Task: estimate the PBEsol result for Cu3Ni (Pm-3m) (remark: doubtful).
Answer: mean Fermi velocity 4.912 10⁵ m/s

Task: estimate the PBEsol result for AgAlCu2 (P-3m1) (lattice parameters set to NiAgCu2 values).
Answer: mean Fermi velocity 8.007 10⁵ m/s, resistivity times mean free path, ρλ (mean over directions) 9.089 10⁻¹⁶ Ω m², resistivity times mean free path, ρλ (in the basal plane) 8.769 10⁻¹⁶ Ω m² and resistivity times mean free path, ρλ (along c) 9.807 10⁻¹⁶ Ω m²

Q: What does optB88-vdW give for NaCl-type cadmium(II) selenide?
A: The mean Fermi velocity is 4.130 10⁵ m/s.

Task: estimate the rev-vdW-DF2 result for C2SiTa (Pmm2) (remark: doubtful).
Answer: mean Fermi velocity 3.670 10⁵ m/s

Task: estimate the rev-vdW-DF2 result for BrMnPZn (R3m).
Answer: mean Fermi velocity 2.652 10⁵ m/s and largest spin moment on one atom 4.230 μB

Task: estimate the SCAN result for HfMoN2 (P-6m2) (remark: doubtful).
Answer: mean Fermi velocity 2.734 10⁵ m/s

Q: What does LAK give for cubic tantalum(III) nitride?
A: The mean Fermi velocity is 10.16 10⁵ m/s.

Q: What does PBE give for CsCl-type indium(II) selenide?
A: The mean Fermi velocity is 7.375 10⁵ m/s and the energy relative to the I4/mcm structure is 259.6 meV/atom.

Task: estimate the PBEsol result for trisilver arsenide (Pmm2) (remark: doubtful).
Answer: mean Fermi velocity 8.164 10⁵ m/s

Task: estimate the LDA result for rock-salt AgF (Fm-3m) (+2.4% uniaxial strain along [001], other dimensions held).
Answer: mean Fermi velocity 2.286 10⁵ m/s, energy relative to the unstrained cell 1.554 meV/atom and uniaxial stress, positive in tension 2.309 GPa

Task: estimate the r2SCAN result for TmAs (Fm-3m) (on the lattice of TmSb).
Answer: mean Fermi velocity 1.183 10⁵ m/s, spin polarisation near the Fermi level -86.29 % and largest spin moment on one atom 1.557 μB

Q: What does r2SCAN give for In2AuBi (F-43m) (on the lattice of Li2AuBi) (remark: doubtful)?
A: The mean Fermi velocity is 8.350 10⁵ m/s.

Task: estimate the r2SCAN result for L12 Au3Ni (Pm-3m).
Answer: mean Fermi velocity 4.825 10⁵ m/s

Q: What does PBEsol give for Ag (Fm-3m)?
A: The mean Fermi velocity is 14.16 10⁵ m/s, the shear modulus (Hill average) is 34.61 GPa, the Young's modulus (Hill average) is 94.73 GPa, the elastic constant C12 is 108.0 GPa, the elastic constant C44 is 52.88 GPa and the transverse speed of sound in a polycrystal is 1.793 km/s.
In the lab, it shows a shear modulus of 28 GPa (single crystal), a Young's modulus of 75.8 GPa (298 K), a C12 of 93.67 GPa (single crystal, 293 K, adiabatic), a C44 of 46.1 GPa (A1, single crystal, 298 K, adiabatic) and a transverse speed of sound of 1.59 km/s (polycrystal, 293 K).

Task: estimate the WC result for LaVZn2 (P4/mmm) (lattice parameters set to LaMnZn2 values).
Answer: mean Fermi velocity 2.371 10⁵ m/s, spin polarisation near the Fermi level 25.90 % and largest spin moment on one atom 1.360 μB

Task: estimate the LDA result for CsCl-type AuZn (remark: doubtful).
Answer: mean Fermi velocity 16.18 10⁵ m/s